Calculated properties

* Li6NiSc2O7 [P-1]: hybrid DFT (HSE06) calculated energy gap 4.38 eV
* orthorhombic IrRe$_2$B$_6$ [Cmcm]: hybrid DFT (HSE06) calculated energy gap 0.00 eV
* 2H-TaS2 [P63/mmc]: r2SCAN+rVV10 calculated energy gap 0.00 eV
* tetragonal Ti$_2$Mg$_3$Lu$_2$GeO$_{12}$ [I4$_1$/acd]: hybrid DFT (HSE06) calculated energy gap 5.58 eV
* Ga$_3$Na$_4$Si$_3$O$_{12}$Br sodalite: hybrid DFT (HSE06) calculated energy gap 5.69 eV
* tetragonal NiCoFe$_2$ [P4/mmm]: DFT (r2SCAN) calculated energy gap 0.00 eV
* rhombohedral In$_2$Sr$_2$Ba$_3$Se$_6$ [R$\bar{3}$m]: hybrid DFT (HSE06) calculated energy gap 1.49 eV
* TiMoSi4 [P4/mmm]: DFT (r2SCAN) calculated energy gap 0.00 eV
* tetragonal AlGaAuCuTe$_4$ [I$\bar{4}$]: hybrid DFT (HSE06) calculated energy gap 0.72 eV
* KBO2 [R-3c]: hybrid DFT (HSE06) calculated energy gap 5.98 eV
* orthorhombic SnIn$_2$MgN$_4$ [Pmn2$_1$]: DD-RSH-CAM with spin-orbit coupling calculated energy gap 1.71 eV
* AcCd2 [P6/mmm]: DFT (r2SCAN) calculated energy gap 0.00 eV
* rutile hafnium(IV) oxide [P4$_2$/mnm]: HSEsol calculated energy gap 5.61 eV; vs lab value: HfO2 (amorphous): band gap = 5.7 eV (electron energy loss spectroscopy)
* BaSr7Ga4Nb4O24 [P3m1]: PBE0 calculated energy gap 5.62 eV
* trigonal tellurium(IV) oxide [P$\bar{3}$m1]: DFT (r2SCAN) calculated energy gap 0.00 eV; vs lab value: TeO2 (α, P41212): optical gap = 3.75 eV
* tetragonal AlAuS$_2$ [I$\bar{4}$2d]: hybrid DFT (HSE06) calculated energy gap 1.91 eV
* Sc4Se5S [C2/m]: hybrid DFT (HSE06) calculated energy gap 0.41 eV
* orthorhombic Ga$_2$Se$_5$ [Pnnm]: r2SCANh calculated energy gap 1.84 eV
* monoclinic AlLiGeSi$_6$As$_2$ [P2$_1$/m]: hybrid DFT (HSE06) calculated energy gap 0.94 eV
* LiGeAsO5 [C2/m]: hybrid DFT (HSE06) calculated energy gap 5.24 eV
* Os3IrB4 [P-6m2]: DFT (r2SCAN) calculated energy gap 0.00 eV
* CeTa3Se6 [P6322]: hybrid DFT (HSE06) calculated energy gap 0.89 eV
* CuBe2BS4 [Pmn21]: hybrid DFT (HSE06) calculated energy gap 3.66 eV
* rhombohedral Al$_3$CdAs$_3$Se [R3m]: an optimally tuned hybrid with spin-orbit coupling calculated energy gap 1.83 eV